Compound  System  Method  Remark  Reaction energy from the separated reactants to the adsorbed products [eV]  Reaction energy from the separated reactants to the separated products [eV]  Reaction energy from the separated reactants to the separated products, with the surface annealed [eV]  Desorption energy of the gaseous by-product [eV]
amorphous HfO2 with 6.7 OH per nm²  reaction O-H* + MoCp2H2 → O-MoH(C5H5)2* + H2 (MoCp2H2 = bis(cyclopentadienyl)dihydridomolybdenum), 1.19 nm² cell  ωB97M-V//r2SCAN+rVV10  not checked against measurements; one patch of a glass that a learned potential made  -0.15  -0.09  -0.25  0.06